DFT results

Calculations on Na₂MgGeO₄ (space group I4̄) with DFT (r2SCAN) yield a crystal density of 3.27 g/cc and a cohesive energy (E_coh) of 4.58 eV per atom.
With DFT (r2SCAN), we obtain for Mn₄N₃ (space group P4/mmm) an incompressibility of 149 GPa.
With the RPA on formation and cohesion (on r²SCAN's orbitals), we obtain for rock-salt sodium fluoride (space group Fm3̄m) an atomisation energy per atom within the random phase approximation (RPA) of 3.83 eV per atom and an energy of formation from the elements within the RPA of -2.96 eV per atom. In experiments on it, the cohesive energy is 3.92 eV per atom (NaCl structure) and the formation enthalpy is -573.65 kJ/mol (298.15 K).
Calculations on the (100) surface of Pd₃Ge (space group I4/mcm) with DFT (r2SCAN) yield a WF of 4.37 eV.
Calculations on HfTaB₂ (space group Amm2) with DFT (r2SCAN) yield a highest Γ-point phonon frequency without LO–TO splitting of 656 1/cm.
Calculations on carbon tetrafluoride (CF₄) (space group C2/c) with r²SCAN+rVV10 yield a crystal density of 2.47 g/cc, a signed distance to the hull of all other phases (positive above) of -1143 meV per atom and a cohesive energy (E_coh) of 4.25 eV per atom.
With DFT (r2SCAN), we obtain for the (131) surface of Ti₄SiC₂ (space group Cmcm) a surface energy per unit area of 2.27 J/m².
With DFT (r2SCAN), we obtain for Li₂Pd₆B (space group P4/mmm) an elastic shear modulus of 38 GPa and a tensile modulus of 105 GPa.